Simulation summary

Q: What does r2SCAN give for a (131)-oriented Sc5O6 surface (C2/m, #12)?
A: The surface energy is 1.15 J m-2.

Q: What does r2SCAN+rVV10 give for a (11-20)-oriented Ta8Os surface (R-3, #148)?
A: The surface energy is 3.41 J m-2.

Task: estimate the r2SCAN result for a (010)-oriented FeTaO4 surface (P2/c, #13).
Answer: surface energy 0.86 J m-2

Q: What does r2SCAN give for a (310)-oriented Mo7Tc surface (Im-3m, #229)?
A: The surface energy is 3.33 J m-2.

Task: estimate the r2SCAN result for the (001) surface of Zr5Cu6 (Cmmm).
Answer: surface energy 1.74 J m-2

Task: estimate the r2SCAN result for a (11-23)-oriented Ta2Ni3Ga surface (P6_3/mmc, #194).
Answer: surface energy 2.57 J m-2

Q: What does r2SCAN give for the (110) facet of Bi2O2(BO3) (Cmc2_1, #36)?
A: The surface energy is 0.34 J m-2.

Q: What does r2SCAN+rVV10 give for a (001)-oriented Ho2Mg surface (Cmcm, #63)?
A: The surface energy is 1.20 J m-2.

Q: What does r2SCAN give for the (101) surface of Rb4PaO5 (I4)?
A: The surface energy is 0.37 J m-2.

Q: What does r2SCAN give for a (11-20)-oriented Mg13Ir3 surface (R-3c, #167)?
A: The surface energy is 1.00 J m-2.

Task: estimate the r2SCAN+rVV10 result for a (101)-oriented BiGaS3 surface (P2_1/m, #11).
Answer: surface energy 0.18 J m-2

Q: What does r2SCAN give for a (100)-oriented Ni3RuSi2 surface (P2_1/m, #11) (spin polarisation off)?
A: The surface energy is 2.11 J m-2.

Task: estimate the r2SCAN result for a (100)-oriented Y3In5O12 surface (Ia-3d, #230).
Answer: surface energy 1.20 J m-2

Q: What does r2SCAN give for the (100) surface of TiIrSi (Pnma)?
A: The surface energy is 2.38 J m-2.

Task: estimate the r2SCAN result for a (031)-oriented Tm2CdIn5 surface (Pbam, #55).
Answer: surface energy 0.90 J m-2

Task: estimate the r2SCAN result for a (103)-oriented YMn2Pd9 surface (P4/mmm, #123).
Answer: surface energy 1.69 J m-2